First-principles data

Within r²SCAN, tetragonal CsCuC2 [P42/mmc] (uniaxial strain ∥ [110]: +1.5%) is found to have a frequency of the lowest Γ-point optical mode (negative values denote imaginary frequencies) of 28.66 1/cm, a mean high-frequency relative permittivity of 3.524 and an isotropically averaged refractive index n(λ → ∞) of 1.877.

tetragonal K2AgOI [P4/mmm] was studied in r²SCAN, where its frequency of the lowest Γ-point optical mode (negative values denote imaginary frequencies) equals 44.85 1/cm, its directionally averaged lattice thermal conductivity κL at 300 K equals 2.125 W m⁻¹ K⁻¹, its lattice thermal conductivity κ⊥ (normal to c) at 300 K equals 1.340 W m⁻¹ K⁻¹, its lattice thermal conductivity parallel to c (300 K) equals 3.695 W m⁻¹ K⁻¹ and its lattice thermal conductivity (κxx + κyy + κzz)/3 at 300 K with one isotope per element equals 2.131 W m⁻¹ K⁻¹.